monoclinic LiMgZnNb3N6 (C2) | r2SCAN, from the optical spectrum | ħω_p (Drude): 4.04 eV
tetragonal ZnAl2 (P4/nmm) | r2SCAN+rVV10, from the optical spectrum | ħω_p (Drude): 11.14 eV
orthorhombic Ni2RhIr2 (Cmcm) | r2SCAN+rVV10, from the optical spectrum | ħω_p (Drude): 5.60 eV
monoclinic Y2HfN3 (C2/m) | r2SCAN, from the optical spectrum | ħω_p (Drude): 5.22 eV
orthorhombic W3O8 (Cmmm) | r2SCAN, from the optical spectrum | ħω_p (Drude): 3.89 eV
tetragonal MgGe (P4/mmm) | r2SCAN, from the optical spectrum | ħω_p (Drude): 10.13 eV
orthorhombic NaTlBi4 (Pmmm) | r2SCAN, from the optical spectrum | ħω_p (Drude): 6.20 eV
orthorhombic Ca2YC6 (Immm) | r2SCAN, from the optical spectrum | ħω_p (Drude): 4.00 eV